Compound	System	Method	Remark	Added area-specific resistance vs. the undoped boundary [fΩ m²]	Specific resistance (resistance × area) [fΩ m²]	⟨R⟩, average electron reflection probability [%]	Conductance per area from the Landauer formula [×10¹⁵ S/m²]
Zn-decorated Σ3(112)/[1-10] STGB in fcc-Ir	substituting for Ir, 1.38 solute atoms per nm²	PBEsol+SOC + Landauer transport	the same calculation in r2SCAN missed its lab check on pure metals' clean boundaries; may not be converged	0.112	0.714	57.6	0.8064